pair of bare W(110) and, as its reference, amorphous SiO2 with 4.1 OH/nm², initial uptake of Hf(NO3)4 with no inhibitor, precursor at 10 Pa
functional: transition-state theory on optB88-vdW//r2SCAN+rVV10 (no better than guessing on published processes)
remark: r2SCAN+rVV10 missed its lab check on sticking probabilities; first steps on ideal surfaces, not a film's selectivity; one patch of a glass that a learned potential made; the limits are for a further step that takes 1 s or no time; the slab has a lower form; this approach missed its lab check on selectivity; uptake on W(110) may be too high
lower bound on the orders of magnitude by which uptake is faster on W(110) than on SiO2 at 150 °C: 0.0
upper estimate of log10 of the uptake rate on W(110) relative to SiO2 at 150 °C: 1.5